r²SCAN predicts that the (110) surface of Sc2V3Si4 (P41212) (ending in Sc4VSi4 over 2 Si) has a mean tensile surface stress (τ_11 + τ_22)/2 of 1.7 N/m. r2SCAN+rVV10 predicts that the (100) surface of K2PtBr4 (P4/mmm) (ending in half a plane of K over 2 Br, from the bulk band edges) has an electron affinity (EA) of 2.89 eV. r2SCAN+rVV10 with HSE06 band edges predicts that O on Br's site in NaBr·2H2O (P21/c) (remark: further charges may be stable) has a ZPL energy for electron capture by the 0 charge state of 3.94 eV, a reorganisation energy λ for electron capture by a centre of charge 0 of 2.89 eV, a mean phonon energy E_ph for capture of an electron by the 0 charge state of 82 meV and a configuration-coordinate crossing-point barrier for electron capture by the 0 charge state of 0.09 eV. r2SCAN with HSE06 band edges predicts that Ca2TiSnSi2O10 (P-1) (remark: only lower bounds) has a p-type doping limit above the VBM of 1.49 eV and an n-type Fermi-level limit below the conduction band edge of 0.57 eV. r²SCAN predicts that matlockite-type BaClF(100) surface (P4/nmm) (outermost layer BaClF, subsurface BaClF) has a mean tensile surface stress (τ_11 + τ_22)/2 of 0.1 N/m. r2SCAN with HSE06 band edges gives a Vac_Nb center in HfNb3O6 (hafnium niobium oxide) (R-3) (remark: further charges may be stable) a full width at half maximum of the emission band at 300 K for electron capture at charge 0 of 0.45 eV. HSE predicts that a N_S center in MgHg2S3 (magnesium mercury sulfide) (Imm2) (site 2b at 0 0.5 0.27) (remark: further charges may be stable) has a (3+/2+) CTL above the VBM of 0.40 eV, a (3+/2+) CTL below the CBM of 1.13 eV, a (2+/-) CTL above the VBM of 0.63 eV and a (2+/-) CTL below the CBM of 0.91 eV. HSE gives Ga_Al-N_i in wurtzite AlN a (3+/2+) CTL above the VBM of 0.21 eV, a (3+/2+) CTL below the CBM of 5.39 eV, a (2+/+) CTL above the VBM of 0.71 eV, a (2+/+) CTL below the CBM of 4.88 eV, a (+/0) CTL above the VBM of 2.29 eV and a (+/0) CTL below the CBM of 3.31 eV. r²SCAN gives Si on Hf's site next to interstitial H in monoclinic HfO2 (P21/c) a (+/-) CTL above the VBM of 2.65 eV. r2SCAN with HSE06 band edges gives a N_O center in SrBe3O4 (strontium beryllium oxide) (P-62c) (site 6g at 0.33 0 0) a (2+/+) CTL above the VBM of 1.04 eV, a (2+/+) CTL below the CBM of 4.69 eV, a (+/0) CTL above the VBM of 1.07 eV, a (+/0) CTL below the CBM of 4.66 eV, a (0/-) CTL above the VBM of 2.73 eV and a (0/-) CTL below the CBM of 2.99 eV. r2SCAN+U gives a randomly substituted solid solution of GdAl0.375V0.625O3 (Pnma) a ΔE_mix of 9.6 meV/atom, an alloy interaction parameter of 0.205 eV per shared site, a net magnetic spin moment μ_spin of 1.15 Bohr magnetons per atom, a crystal density of 7.39 g/cm³ and a relative volume of mixing ΔV_mix/V_Vegard of 0.2 %. r2SCAN+rVV10 predicts that intermetallic Ba2RhZn (P63/mmc) has an atomic volume of 36.1 Å³/atom. r2SCAN with HSE06 band edges predicts that a Si_B center in CsBF4 (Pnma) (in the growth that favours it most) has a formation energy (charge +1, Fermi level at VBM) of -5.05 eV, a formation energy (charge 0, Fermi level at VBM) of 1.80 eV and a formation energy (charge -1, Fermi level at VBM) of 9.42 eV. HSE gives a Vac_Sc center in Sc3GaTe6 (scandium gallium telluride) (Cmc21) (site 8b at 0.18 0.4 0.11) (remark: further charges may be stable) a (+/-) CTL above the VBM of 0.29 eV, a (+/-) CTL below the CBM of 0.76 eV, a (-/3-) CTL above the VBM of 0.55 eV and a (-/3-) CTL below the CBM of 0.50 eV. r²SCAN predicts that a self-trapped hole (STH) in BaZnGaF7 (barium zinc gallium fluoride) (P21/c) has a self-trapping energy E_ST of 1.51 eV, a level position above the VBM of 3.26 eV, a lattice distortion energy of 1.75 eV and an activation energy for hopping of 0.59 eV. r2SCAN+U predicts that the (01-18) surface of calcite-type VBO3 (R-3c) (ending in O over VBO) has a γ_surf of 1.37 J/m2.